Computed values

Calculations on the Hf-Co compound Hf₅Co₄ (space group C2/m) with DFT-r2SCAN yield a free-carrier plasma frequency of 3.09 eV, a root-mean-square Fermi velocity of 2.86 ×10⁵ m/s, a product of electrical resistivity ρ and carrier mean free path λ of 15.7 ×10⁻¹⁶ Ω m², a minimum unscreened plasma frequency of 2.57 eV, a maximum plasma frequency of 3.70 eV and a product of resistivity and electron mean free path along the most favourable axis of 11.7 ×10⁻¹⁶ Ω m².
Calculations on barium rhodium fluoride (Ba₆RhF) (space group C2/m) with r²SCAN+rVV10 yield a free-carrier plasma frequency of 2.03 eV, a root-mean-square Fermi velocity of 3.31 ×10⁵ m/s, a product of electrical resistivity ρ and carrier mean free path λ of 41.6 ×10⁻¹⁶ Ω m², a minimum unscreened plasma frequency of 1.89 eV, a maximum plasma frequency of 2.28 eV and a product of resistivity and electron mean free path along the most favourable axis of 33.9 ×10⁻¹⁶ Ω m².
With DFT-r2SCAN, we obtain for the Zr-Mn compound ZrMn₃ (space group R-3m) a free-carrier plasma frequency of 1.27 eV, a root-mean-square Fermi velocity of 1.21 ×10⁵ m/s, a product of electrical resistivity ρ and carrier mean free path λ of 39.4 ×10⁻¹⁶ Ω m², a minimum unscreened plasma frequency of 1.20 eV, a maximum plasma frequency of 1.39 eV and a product of resistivity and electron mean free path along the most favourable axis of 33.2 ×10⁻¹⁶ Ω m².
Calculations on the Ba-Sr-Pd compound Ba₂Sr₂Pd (space group P4/mmm) with DFT-r2SCAN yield a free-carrier plasma frequency of 2.51 eV, a root-mean-square Fermi velocity of 3.96 ×10⁵ m/s, a product of electrical resistivity ρ and carrier mean free path λ of 32.8 ×10⁻¹⁶ Ω m², a minimum unscreened plasma frequency of 2.48 eV, a maximum plasma frequency of 2.52 eV and a product of resistivity and electron mean free path along the most favourable axis of 32.3 ×10⁻¹⁶ Ω m².
With r²SCAN+rVV10, we obtain for Bi3Sb (space group Pmm2) a free-carrier plasma frequency of 2.12 eV, a root-mean-square Fermi velocity of 8.59 ×10⁵ m/s, a product of electrical resistivity ρ and carrier mean free path λ of 107 ×10⁻¹⁶ Ω m², a minimum unscreened plasma frequency of 1.04 eV, a maximum plasma frequency of 3.32 eV and a product of resistivity and electron mean free path along the most favourable axis of 49.8 ×10⁻¹⁶ Ω m².
Calculations on the Sc-Mg-Co compound ScMg₂Co (space group P4mm) with DFT-r2SCAN yield a free-carrier plasma frequency of 4.16 eV, a root-mean-square Fermi velocity of 5.52 ×10⁵ m/s, a product of electrical resistivity ρ and carrier mean free path λ of 17.5 ×10⁻¹⁶ Ω m², a minimum unscreened plasma frequency of 3.77 eV, a maximum plasma frequency of 4.34 eV and a product of resistivity and electron mean free path along the most favourable axis of 15.9 ×10⁻¹⁶ Ω m².
Calculations on the Zr-Pd-Cu-Al compound ZrPdCuAl (space group P-3m1) with DFT-r2SCAN yield a free-carrier plasma frequency of 3.63 eV, a root-mean-square Fermi velocity of 3.95 ×10⁵ m/s, a product of electrical resistivity ρ and carrier mean free path λ of 16.1 ×10⁻¹⁶ Ω m², a minimum unscreened plasma frequency of 2.13 eV, a maximum plasma frequency of 4.18 eV and a product of resistivity and electron mean free path along the most favourable axis of 12.5 ×10⁻¹⁶ Ω m².
Calculations on the Sr-Mg-Ga-Al compound SrMg₂Ga₄Al (space group R-3m) with DFT-r2SCAN yield a free-carrier plasma frequency of 5.71 eV, a root-mean-square Fermi velocity of 8.83 ×10⁵ m/s, a product of electrical resistivity ρ and carrier mean free path λ of 14.2 ×10⁻¹⁶ Ω m², a minimum unscreened plasma frequency of 2.78 eV, a maximum plasma frequency of 6.71 eV and a product of resistivity and electron mean free path along the most favourable axis of 10.6 ×10⁻¹⁶ Ω m².
With DFT-r2SCAN, we obtain for the Cr-Ni-Pd compound CrNiPd₄ (space group C2/m) a free-carrier plasma frequency of 3.55 eV, a root-mean-square Fermi velocity of 2.84 ×10⁵ m/s, a product of electrical resistivity ρ and carrier mean free path λ of 13.3 ×10⁻¹⁶ Ω m², a minimum unscreened plasma frequency of 3.22 eV, a maximum plasma frequency of 4.14 eV and a product of resistivity and electron mean free path along the most favourable axis of 11.0 ×10⁻¹⁶ Ω m².
Calculations on the Li-Hg compound Li₈Hg₃ (space group R-3m) with DFT-r2SCAN yield a free-carrier plasma frequency of 5.66 eV, a root-mean-square Fermi velocity of 7.70 ×10⁵ m/s, a product of electrical resistivity ρ and carrier mean free path λ of 12.7 ×10⁻¹⁶ Ω m², a minimum unscreened plasma frequency of 5.17 eV, a maximum plasma frequency of 5.89 eV and a product of resistivity and electron mean free path along the most favourable axis of 11.5 ×10⁻¹⁶ Ω m².
Calculations on ruthenium zinc germanide (RuZnGe₄) (space group I4/mcm) with DFT-r2SCAN yield a free-carrier plasma frequency of 2.81 eV, a root-mean-square Fermi velocity of 6.61 ×10⁵ m/s, a product of electrical resistivity ρ and carrier mean free path λ of 45.4 ×10⁻¹⁶ Ω m², a minimum unscreened plasma frequency of 1.68 eV, a maximum plasma frequency of 4.25 eV and a product of resistivity and electron mean free path along the most favourable axis of 21.5 ×10⁻¹⁶ Ω m².
With DFT-r2SCAN, we obtain for the Ca-Zn-Pb compound Ca₅ZnPb₃ (space group P6₃/mcm) a free-carrier plasma frequency of 2.63 eV, a root-mean-square Fermi velocity of 3.20 ×10⁵ m/s, a product of electrical resistivity ρ and carrier mean free path λ of 25.0 ×10⁻¹⁶ Ω m², a minimum unscreened plasma frequency of 1.87 eV, a maximum plasma frequency of 3.71 eV and a product of resistivity and electron mean free path along the most favourable axis of 13.4 ×10⁻¹⁶ Ω m².